DFT results

HSE06 predicts that a MgMnAu$_{2}$(1 1 0) slab (Fm$\bar{3}$m, no. 225) (6.8 Å thick film) (remark: doubtful: it includes the strain energy of another functional's geometry) has a surface energy of 0.94 J/m^2. r2SCAN+SOC predicts that a TaV$_{2}$Si$_{6}$(0 0 1) slab (C222, no. 21) (6.4 Å thick film) has a surface energy of 2.29 J/m^2. r2SCAN predicts that a Mn$_{2}$Fe(0 0 1) slab (C2/m, no. 12) (11.2 Å thick film) (remark: doubtful: it includes the strain energy of another functional's geometry) has a surface energy of 3.42 J/m^2. rev-vdW-DF2 predicts that the (101) surface of PdAgSn4 (P4/mmm) (7.6 Å film) (remark: doubtful: it includes the strain energy of another functional's geometry) has a surface energy of 0.53 J/m^2. vdW-DF3-opt2 gives an Ag$_{3}$Cu$_{4}$(0 1 0) slab (Cm, no. 8) (6.9 Å thick film) (remark: doubtful: it includes the strain energy of another functional's geometry) a surface energy of 1.44 J/m^2. SevenNet-l3i5 (machine-learned potential) gives the (110) surface of BaGaTaO5 (C2/c) (10.7 Å film) a surface energy of 0.56 J/m^2. HSE06 gives the (001) surface of Li2Ta3N5 (C2/m) (9.6 Å film) (remark: doubtful: it includes the strain energy of another functional's geometry) a surface energy of 2.00 J/m^2. PET-OMat-S (machine-learned potential) gives the (100) surface of FeSb2O6 (P42/mnm) (4.7 Å film) a surface energy of 1.07 J/m^2.